| Crystal | Space group | Method | Formation energy from the elements [eV per atom] |
|---|---|---|---|
| CsLiI2 | P4/nmm | DFT-PBEsol | -1.5 |